crystal	case	theory	remark	thermochemical threshold energy at 0 K [eV]
electron-impact ion-pair formation from gas-phase FCN giving CN⁺ and F⁻	parent molecule: cyanogen fluoride	B2GP-PLYP-D3(BJ)//ωB97X-D3(BJ)	not checked against measurements	16.00